Simulation summary

hexagonal close-packed Al, starting from hexagonal close packing by DFT-LDA -> mass per unit volume 2.806 g/cc, mean distance to the closest neighbouring atom 2.819 Å, cell parameter a 2.819 Å, cell length c 4.640 Å, minimum distance from Al to any other atom 2.819 Å; vs lab value: Al (Fm-3m): density 2702 kg/m³, or 2.702 g/cm³ (300 K)
zinc blende AsIn, (001) plane strained biaxially by -1.6% by r²SCAN+D3(BJ) -> lowest zone-center optical phonon frequency (negative if imaginary) 217.2 cm^-1
rutile TiO2 [P42/mnm], +1% biaxial strain in the (001) plane by DFT (PBE) -> calculated minimum direct energy gap 1.900 eV; vs lab value: unstrained TiO2 (rutile, P42/mnm): smallest direct gap 3.2 eV
Co₇Fe₈Ni [P4/mmm], (001) plane strained biaxially by -2% by PET-OMat-S (machine-learned potential) -> strain energy Es 3.042 meV atom⁻¹, mean biaxial stress (tension positive) -1.981 GPa